Relaxed structures from a DFT study of Si(OEt)4 adsorbed on bare In0.5Ga0.5As(110)

They can include metastable forms and reference structures, such as a clean host or a free molecule. Learned potentials proposed many of the starting structures, and made any amorphous part.

A slab (As40C8Ga20H20In20O4Si), relaxed in r2SCAN+rVV10 with the first 32 atoms held:
113
Lattice="14.3476 0 0 -4.7253 13.5471 0 0 0 33" pbc="T T F"
As 2.444 0.86 5
As 12.024 4.247 5
As 7.255 7.634 5
As 2.487 11.021 5
As 9.668 0.518 5.185
As 4.9 3.905 5.185
As 0.132 7.292 5.185
As 9.711 10.679 5.185
In 9.822 3.061 5.726
In 5.054 6.448 5.726
In 0.286 9.835 5.726
In -4.482 13.222 5.726
Ga 2.691 3.124 5.833
Ga -2.077 6.511 5.833
Ga 7.503 9.898 5.833
Ga 2.734 13.285 5.833
As 5.932 0.875 7.337
In 13.05 3.345 7.277
As 1.163 4.262 7.337
In 8.282 6.731 7.277
As 10.743 7.649 7.337
In 3.514 10.118 7.277
As 5.975 11.035 7.337
In -1.255 13.505 7.277
Ga 5.899 3.35 7.38
Ga 1.131 6.737 7.38
Ga 10.71 10.124 7.38
Ga 5.942 13.51 7.38
As 13.013 0.725 7.492
As 8.245 4.112 7.492
As 3.476 7.498 7.492
As -1.292 10.885 7.492
As 9.545 0.832 9.437
As 4.792 4.19 9.441
As 0.009 7.613 9.435
As 9.622 10.991 9.44
As 2.287 0.676 9.547
In 2.323 3.299 9.481
Ga 9.477 3.313 9.49
As 11.842 4.076 9.53
Ga 4.725 6.671 9.466
In 11.898 6.7 9.49
As 7.089 7.448 9.534
Ga -0.068 10.097 9.502
In 7.17 10.074 9.461
As 2.295 10.865 9.5
In 2.35 13.489 9.512
Ga 9.538 13.477 9.482
As 3.535 7.612 11.409
As 13.071 0.842 11.458
As 8.314 4.213 11.497
Ga 3.519 10.067 11.485
As -1.177 10.991 11.533
Ga 13.026 3.305 11.575
As 1.013 4.111 11.603
Ga 8.27 6.682 11.59
As 10.615 7.477 11.647
As 5.851 10.87 11.567
Ga -1.244 13.46 11.606
As 5.835 0.661 11.701
In 5.852 3.298 11.709
In 1.071 6.738 11.7
In 10.698 10.105 11.701
In 5.88 13.492 11.7
Ga 2.575 3.061 13.114
Ga 7.387 9.808 13.093
Ga -2.148 6.414 13.151
In 5.047 6.536 13.189
In -4.488 13.268 13.223
In 9.835 3.064 13.259
In 0.339 9.924 13.379
Ga 2.576 13.102 13.365
As 2.79 10.703 13.697
As 2.575 0.724 13.779
As 12.186 4.061 13.778
As 7.397 7.475 13.773
As 4.61 4.089 13.934
As 9.425 10.801 13.943
As 9.449 0.595 13.99
As -0.098 7.402 13.982
H 6.344 1.807 14.624
H -2.193 10.663 14.705
O -0.321 11.298 15.23
O 1.399 13.402 15.193
C 6.018 1.284 15.522
C -1.702 11.014 15.614
H 4.965 1.512 15.68
H -2.173 11.953 15.908
Si 0.65 12.267 16.149
H -1.27 9.05 16.381
H 7.92 1.392 16.524
H 3.483 12.371 16.524
C 6.875 1.648 16.705
C -1.76 9.972 16.7
H 6.807 2.726 16.868
H -2.805 9.747 16.925
H 3.642 10.654 16.881
O 1.723 11.326 16.885
C 3.11 11.564 17.163
O -0.299 13.075 17.176
H 6.535 1.148 17.613
H -1.277 10.321 17.615
C 3.309 11.885 18.625
H -2.45 12.277 18.573
C -0.401 12.947 18.596
H 2.472 0.485 18.667
H 4.373 12.007 18.836
H 0.02 11.989 18.915
H 2.801 12.812 18.899
C -1.849 13.078 19.005
H 4.923 0.194 19.054
H 2.922 11.08 19.252
H -1.937 13.028 20.092

A slab (As40C8Ga20H20In20O4Si), relaxed in r2SCAN+rVV10 with the first 32 atoms held:
113
Lattice="14.3476 0 0 -4.7253 13.5471 0 0 0 33" pbc="T T F"
As 2.444 0.86 5
As 12.024 4.247 5
As 7.255 7.634 5
As 2.487 11.021 5
As 9.668 0.518 5.185
As 4.9 3.905 5.185
As 0.132 7.292 5.185
As 9.711 10.679 5.185
In 9.822 3.061 5.726
In 5.054 6.448 5.726
In 0.286 9.835 5.726
In -4.482 13.222 5.726
Ga 2.691 3.124 5.833
Ga -2.077 6.511 5.833
Ga 7.503 9.898 5.833
Ga 2.734 13.285 5.833
As 5.932 0.875 7.337
In 13.05 3.345 7.277
As 1.163 4.262 7.337
In 8.282 6.731 7.277
As 10.743 7.649 7.337
In 3.514 10.118 7.277
As 5.975 11.035 7.337
In -1.255 13.505 7.277
Ga 5.899 3.35 7.38
Ga 1.131 6.737 7.38
Ga 10.71 10.124 7.38
Ga 5.942 13.51 7.38
As 13.013 0.725 7.492
As 8.245 4.112 7.492
As 3.476 7.498 7.492
As -1.292 10.885 7.492
As 9.562 0.804 9.442
As 4.778 4.225 9.435
As 0.039 7.606 9.437
As 9.587 10.993 9.435
As 2.262 0.689 9.53
In 2.318 3.313 9.49
Ga 9.494 3.284 9.467
As 11.858 4.062 9.535
Ga 4.703 6.709 9.496
In 11.935 6.688 9.462
As 7.065 7.478 9.502
Ga -0.043 10.091 9.483
In 7.117 10.102 9.514
As 2.328 10.838 9.545
In 2.368 13.46 9.48
Ga 9.519 13.474 9.491
As 8.308 4.224 11.413
As 13.084 0.827 11.5
Ga 8.288 6.679 11.491
As 3.582 7.611 11.515
As -1.238 11.002 11.458
As 5.782 0.722 11.603
Ga 13.039 3.295 11.592
As 1.036 4.09 11.647
As 10.617 7.485 11.569
Ga 3.524 10.081 11.604
Ga -1.279 13.465 11.575
In 5.845 3.347 11.697
In 1.111 6.719 11.697
In 10.641 10.109 11.702
As 5.88 10.821 11.704
In 5.897 13.456 11.711
Ga -2.196 6.422 13.094
Ga 2.62 13.22 13.115
Ga 2.621 3.027 13.152
In 9.818 3.142 13.193
In 0.28 9.884 13.221
In 5.108 6.538 13.336
In -4.47 13.22 13.263
Ga 7.334 9.723 13.387
As 7.551 7.323 13.701
As 2.608 0.675 13.779
As 12.166 4.09 13.774
As 2.619 10.884 13.779
As 9.382 0.695 13.939
As -0.157 7.416 13.94
As 4.671 4.025 13.975
As 9.492 10.753 13.995
H 2.592 7.236 14.639
H 6.477 11.979 14.708
O 4.446 7.887 15.211
O 6.129 10.019 15.178
C 3.052 7.611 15.555
C 6.121 11.433 15.582
H 2.57 8.556 15.809
H 5.086 11.72 15.76
Si 5.374 8.894 16.14
H 6.249 6.113 16.309
H 3.459 5.668 16.388
H 8.668 6.595 16.612
H 8.032 11.356 16.568
C 2.952 6.595 16.663
H 1.899 6.369 16.846
C 7.008 11.67 16.775
O 6.489 8.071 16.953
H 7.012 12.738 17.005
O 4.395 9.728 17.114
C 6.606 6.66 17.187
C 8.05 6.329 17.47
H 3.387 6.972 17.592
H 8.154 5.259 17.659
H 6.649 11.134 17.655
H 5.968 6.394 18.036
H 8.407 6.875 18.344
H 2.172 8.97 18.416
C 4.228 9.611 18.528
H 2.39 10.722 18.508
H 4.62 8.649 18.875
C 2.765 9.765 18.87
H 4.819 10.398 19.007
H 2.625 9.724 19.952

A slab (As40C8Ga20H20In20O4Si), relaxed in r2SCAN+rVV10 with the first 32 atoms held:
113
Lattice="14.3476 0 0 -4.7253 13.5471 0 0 0 33" pbc="T T F"
As 2.444 0.86 5
As 12.024 4.247 5
As 7.255 7.634 5
As 2.487 11.021 5
As 9.668 0.518 5.185
As 4.9 3.905 5.185
As 0.132 7.292 5.185
As 9.711 10.679 5.185
In 9.822 3.061 5.726
In 5.054 6.448 5.726
In 0.286 9.835 5.726
In -4.482 13.222 5.726
Ga 2.691 3.124 5.833
Ga -2.077 6.511 5.833
Ga 7.503 9.898 5.833
Ga 2.734 13.285 5.833
As 5.932 0.875 7.337
In 13.05 3.345 7.277
As 1.163 4.262 7.337
In 8.282 6.731 7.277
As 10.743 7.649 7.337
In 3.514 10.118 7.277
As 5.975 11.035 7.337
In -1.255 13.505 7.277
Ga 5.899 3.35 7.38
Ga 1.131 6.737 7.38
Ga 10.71 10.124 7.38
Ga 5.942 13.51 7.38
As 13.013 0.725 7.492
As 8.245 4.112 7.492
As 3.476 7.498 7.492
As -1.292 10.885 7.492
As 9.584 0.83 9.442
As 4.774 4.221 9.432
As 0.024 7.576 9.441
As 9.587 11.002 9.434
As 2.251 0.704 9.502
In 2.306 3.328 9.511
Ga 9.492 3.316 9.483
As 11.862 4.065 9.543
Ga 4.708 6.702 9.49
In 11.902 6.687 9.481
As 7.073 7.466 9.528
Ga -0.039 10.056 9.463
In 7.128 10.089 9.492
As 2.323 10.836 9.533
In 2.406 13.462 9.459
Ga 9.51 13.486 9.509
As -1.227 10.995 11.406
As 13.119 0.843 11.544
As 8.298 4.231 11.455
As 3.545 7.604 11.496
Ga -1.241 13.448 11.48
As 5.808 0.712 11.56
Ga 13.051 3.312 11.604
Ga 8.257 6.692 11.572
As 10.593 7.495 11.605
Ga 3.502 10.072 11.592
In 5.832 3.334 11.693
As 1.062 4.045 11.698
In 1.085 6.683 11.709
In 10.657 10.121 11.69
As 5.848 10.867 11.651
In 5.924 13.497 11.714
Ga -2.193 6.436 13.116
Ga 2.617 13.202 13.088
In 9.812 3.112 13.222
Ga 7.431 9.796 13.15
In 0.282 9.919 13.189
In 5.063 6.449 13.256
Ga 2.519 2.927 13.364
In -4.437 13.32 13.383
As 2.744 0.535 13.69
As 12.153 4.098 13.784
As 7.416 7.444 13.777
As 2.628 10.869 13.772
As 9.373 0.65 13.943
As -0.159 7.473 13.933
As 4.67 3.98 13.978
As 9.487 10.788 13.967
H 1.573 5.146 14.56
H 7.26 13.164 15.131
O 1.288 3.214 15.182
C 1.24 4.658 15.476
O -0.041 0.901 15.57
H 0.195 4.924 15.632
C 7.424 13.508 16.154
H 11.712 0.955 16.253
H 4.033 2.087 16.315
Si 0.579 2.232 16.324
H 3.158 4.742 16.45
H 9.355 12.554 16.356
C 8.888 13.533 16.485
C 2.123 5.033 16.638
H 2.51 0.143 16.666
H 2.084 6.117 16.765
H 6.896 12.822 16.82
O -0.65 3.018 17.001
H 4.815 0.851 17.301
C 3.998 1.575 17.279
H 13.79 0.315 17.512
C 2.678 0.869 17.469
O 1.595 1.812 17.504
H 1.8 4.568 17.571
H 4.161 2.308 18.07
H 11.439 3.829 18.076
H -0.579 4.722 18.141
C -0.778 3.653 18.272
H 2.65 0.337 18.423
C 12.166 3.437 18.787
H 11.968 2.374 18.933
H -0.033 3.248 18.963
H 12.032 3.949 19.742

A slab (As40C8Ga20H20In20O4Si), relaxed in r2SCAN+rVV10 with the first 32 atoms held:
113
Lattice="14.3476 0 0 -4.7253 13.5471 0 0 0 33" pbc="T T F"
As 2.444 0.86 5
As 12.024 4.247 5
As 7.255 7.634 5
As 2.487 11.021 5
As 9.668 0.518 5.185
As 4.9 3.905 5.185
As 0.132 7.292 5.185
As 9.711 10.679 5.185
In 9.822 3.061 5.726
In 5.054 6.448 5.726
In 0.286 9.835 5.726
In -4.482 13.222 5.726
Ga 2.691 3.124 5.833
Ga -2.077 6.511 5.833
Ga 7.503 9.898 5.833
Ga 2.734 13.285 5.833
As 5.932 0.875 7.337
In 13.05 3.345 7.277
As 1.163 4.262 7.337
In 8.282 6.731 7.277
As 10.743 7.649 7.337
In 3.514 10.118 7.277
As 5.975 11.035 7.337
In -1.255 13.505 7.277
Ga 5.899 3.35 7.38
Ga 1.131 6.737 7.38
Ga 10.71 10.124 7.38
Ga 5.942 13.51 7.38
As 13.013 0.725 7.492
As 8.245 4.112 7.492
As 3.476 7.498 7.492
As -1.292 10.885 7.492
As 9.549 0.832 9.435
As 4.787 4.215 9.434
As 0.012 7.611 9.431
As 9.623 10.986 9.445
As 2.285 0.666 9.541
In 2.331 3.29 9.476
Ga 9.485 3.316 9.484
As 11.851 4.075 9.532
Ga 4.718 6.699 9.481
In 11.9 6.7 9.489
As 7.088 7.454 9.532
Ga -0.073 10.095 9.52
In 7.165 10.077 9.466
As 2.296 10.848 9.511
In 2.36 13.47 9.487
Ga 9.539 13.469 9.476
As 13.088 0.844 11.456
As 8.319 4.229 11.478
As 3.548 7.616 11.459
Ga 3.505 10.083 11.529
As 5.794 0.707 11.634
Ga 13.042 3.306 11.578
As 1.037 4.093 11.604
Ga 8.269 6.694 11.588
As 10.615 7.479 11.642
As 5.845 10.865 11.579
As -1.162 10.964 11.584
Ga -1.269 13.429 11.601
In 5.857 3.329 11.693
In 1.085 6.719 11.678
In 10.702 10.107 11.712
In 5.909 13.486 11.684
Ga 2.601 3.04 13.117
Ga -2.138 6.405 13.124
Ga 7.382 9.798 13.101
Ga 2.678 13.199 13.104
In 9.847 3.093 13.23
In 5.051 6.479 13.232
In -4.487 13.256 13.227
In 0.325 9.883 13.489
As 2.735 10.865 13.707
As 2.584 0.703 13.773
As 12.193 4.063 13.776
As 7.4 7.465 13.776
As 9.417 10.791 13.947
As 9.448 0.63 13.96
As 4.655 4.011 13.965
As -0.078 7.336 13.958
H -2.092 11.372 14.682
H 3.528 8.129 14.974
H 0.645 13.184 15.528
O -0.432 10.624 15.597
C -1.853 10.948 15.659
H -2.407 10.015 15.769
H 6.657 0.762 16.006
H 2.751 6.9 15.992
C 3.414 7.766 16.002
O 1.573 9.254 16.295
C 5.935 0.03 16.378
H 4.392 7.466 16.387
H -2.028 7.881 16.408
H 2.634 11.963 16.442
H -1.653 12.864 16.622
H -3.262 12.137 16.705
C 2.837 8.882 16.844
H 3.501 9.752 16.835
C -2.191 11.927 16.755
H 5.237 0.55 17.036
Si 0.449 10.216 16.955
C 1.937 12.475 17.116
C -2.026 7.674 17.481
H -2.217 6.607 17.612
H 0.118 7.514 17.584
H -1.973 11.518 17.743
O 1.031 11.524 17.697
H 2.71 8.559 17.883
H 2.515 12.885 17.946
H -2.837 8.233 17.95
O -0.468 9.455 18.043
C -0.695 8.04 18.096
H -0.668 7.765 19.153

The free adsorbate (C8H20O4Si), relaxed in r2SCAN+rVV10:
33
C8H20O4Si
Si 0.086 -0.221 -0.089
C -2.497 1.394 2.436
C -1.563 0.305 1.966
O -0.959 0.712 0.738
H -3.278 1.576 1.696
H -1.949 2.324 2.592
H -2.97 1.109 3.377
H -2.112 -0.632 1.81
H -0.78 0.113 2.707
C 3.279 -1.368 -0.168
C 2.147 -1.763 0.757
O 1.233 -0.686 0.962
H 3.985 -2.193 -0.273
H 2.899 -1.111 -1.158
H 3.813 -0.503 0.229
H 1.607 -2.628 0.36
H 2.533 -2.03 1.744
C -2.882 -1.38 -1.329
C -1.463 -1.632 -1.793
O -0.544 -1.588 -0.702
H -3.169 -2.108 -0.569
H -2.977 -0.379 -0.903
H -3.576 -1.464 -2.168
H -1.374 -2.627 -2.234
H -1.166 -0.9 -2.552
C 2.105 2.414 -0.548
C 0.831 2.085 -1.297
O 0.591 0.678 -1.344
H 2.959 1.916 -1.007
H 2.282 3.492 -0.564
H 2.038 2.092 0.493
H -0.027 2.583 -0.835
H 0.898 2.419 -2.335
